Simulation summary

At the DFT-r2SCAN level, gadolinium cuprate in I4/mmm, No. 139 shows a net magnetic moment μ of 0.00 Bohr magnetons per atom. At the DFT-r2SCAN level, Ba3Cu2As2F2 in R-3m, No. 166 shows a net magnetic moment μ of 0.00 Bohr magnetons per atom. At the DFT-r2SCAN level, KSrTaO4 in I4mm, No. 107 shows a net magnetic moment μ of 0.00 Bohr magnetons per atom. At the DFT-r2SCAN level, BaBe3O4 in R3, No. 146 shows a net magnetic moment μ of 0.00 Bohr magnetons per atom. At the DFT-PBEsol level, CrB-type YSi in Cmcm shows a net magnetic moment μ of 0.00 Bohr magnetons per atom. According to DFT-HSE06, Zn3Be2Te5 in C2 has a net magnetic moment μ of 0.00 Bohr magnetons per atom. At the DFT-r2SCAN level, ErPt in Pnma, No. 62 (remark: 4f moments left out) shows a net magnetic moment μ of 0.00 Bohr magnetons per atom. At the DFT-r2SCAN level, Ru2AlSi2 in P4/mmm, No. 123 shows a net magnetic moment μ of 0.00 Bohr magnetons per atom.